Ru substituting for Al at the coincidence interface of Al3Sc(111) with Ru(0001), substituting on the most open Al site, one solute atom per 0.87 nm², matched at 3:13 surface cells, rotated by 16.1°, Ru strained by 2.7% and 2.7% by DFT (r2SCAN) (remark: not checked against measurements; an idealized interface, with no sites tried inside the Ru) -> segregation energy from a substitutional site in bulk Al3Sc (negative if bound) 0.22 eV